DFT results

We ran rVV10 on H<sub>2</sub>Se<sub>3</sub>TeY<sub>2</sub> (space group Pm) and found that its electron effective mass is 0.71 m_e.

We ran BEEF-vdW on AlAs<sub>7</sub>Ga<sub>3</sub>In<sub>3</sub> (space group R3m) (remark: doubtful: it includes the strain energy of another functional's geometry) and found that its formation energy is -0.3 eV/atom.

We ran rSCAN on La<sub>2</sub>NSc<sub>2</sub>Sn<sub>2</sub> (space group I4/mmm) and found that its calculated band gap is 0.0 eV.

We ran v2-sregTM on Mg<sub>6</sub>O<sub>3</sub>SSe<sub>2</sub> (space group P1) (ε<sub>biax</sub> = +3% in the (100) plane) and found that its calculated smallest direct gap is 1.771 eV.